formula & symmetry & method & result \\
\hline
Al$_5$P$_3$As$_2$ & R3m, No. 160 & GFN1-xTB (tight binding) & shear modulus (Hill average) 33.59 GPa; Young's modulus (Hill average) 86.63 GPa; elastic constant C11 121.5 GPa; elastic constant C12 45.97 GPa; elastic constant C13 37.90 GPa; elastic constant C33 130.7 GPa \\
LiAgF4 & P21/c & PBEsol & shortest distance from Ag to its first shell of neighbours 1.909 Å; longest distance from Ag to its first shell of neighbours 1.928 Å \\